At the PBEsol ΔSCF on r2SCAN+rVV10 geometries level, an O atom (bonded to H and C, and to Ru of the surface; donating an H bond to O) of intact adsorbed hexafluoroacetylacetone (enol) on clean Ru(0001) (coverage = 0.99/nm2) (remark: not checked against measurements) shows a core-level O 1s binding-energy shift (relative to O bonded to H and C in gaseous Hhfac, after adding the adsorbate-free surface's work function) of -2.83 eV.

At the RPBE on r2SCAN+rVV10 geometries level, one K atom on free-standing monolayer 1H-MoSe2 with O in place of one Se of the upper face (remark: the same calculation in r2SCAN+rVV10 missed its lab check) shows an E_b at the lowest-energy site, relative to the free atom (positive = bound) of 1.36 eV, a transition-state energy relative to the isolated atom, for passage through the sheet of 6.42 eV, an energy relative to an adatom on the pristine sheet at its deepest site of -0.50 eV and a transition-state energy for passing through the sheet, relative to an adatom on the pristine sheet of 7.28 eV.

At the LAK ΔSCF on r2SCAN geometries level, an O atom (of a hydroxyl; neighbours Ga at 1.86 Å (which has 4 O), Zn at 1.92 Å (4 O); H at 0.982 Å; 0.98 Å from the defect) at interstitial H (charge +1; as a hydroxyl; nearest metals Ga at 2.4 Å, Zn at 2.4 Å, In at 3.1 Å, Ga at 3.3 Å and Ga at 3.3 Å) in InGaZnO4 in a low-density amorphous state at 5.24 g/cm³ (remark: a learned potential made the glass; without the cell's charged background, about 0.2 eV higher per unit of positive charge) shows an O 1s core-level shift (CLS) from the mean O binding energy in the pristine film of 1.70 eV.

According to r2SCAN on r2SCAN+rVV10 geometries, reacted SiBr4 (split into Br3Si (on Ni and Si) and Br (on Si)) on bare (010) surface of NiSi (space group Pnma, b < a and b < c) (coverage = 0.89/nm2) (remark: the thin slab distorts; the surface is metastable, as it has a lower form; other products may be lower) has a Φ (with adsorbate) of 4.87 eV.